Calculated properties

## InY4Ga3 [P4/mmm]
PET-OMat-S (machine-learned potential) results
remark: without LO-TO splitting
highest Γ-point phonon frequency: 201 1/cm

## Sc2Ni2Si [Immm]
PET-OMat-S (machine-learned potential) results
remark: without LO-TO splitting
highest Γ-point phonon frequency: 379 1/cm

## Zr₂PtS₄Se₂ [C2/m]
r²SCAN+D3(BJ) results
remark: without LO-TO splitting
highest Γ-point phonon frequency: 327 1/cm

## CsRbTeF₆ [P3], (0001) plane strained biaxially by +0.5%
DFT (PBEsol) results
remark: without LO-TO splitting
highest Γ-point phonon frequency: 504 1/cm

## ordered Cd₀.₂₅Zn₀.₇₅WO₄ [P2]
DFT (PBEsol) results
remark: without LO-TO splitting
highest Γ-point phonon frequency: 879 1/cm

## ordered K₀.₂₅Rb₀.₇₅ClF [Amm2], +5.4% shear, axes [001] and [100]
MACE-MPA-0 (machine-learned potential) results
remark: without LO-TO splitting
highest Γ-point phonon frequency: 387 1/cm

## intermetallic Ta₅Cr [P4/mmm]
MACE-MPA-0 (machine-learned potential) results
remark: without LO-TO splitting
highest Γ-point phonon frequency: 209 1/cm

## D022 TaAl₃ [I4/mmm]
DFT (r2SCAN) results
remark: without LO-TO splitting
highest Γ-point phonon frequency: 368 1/cm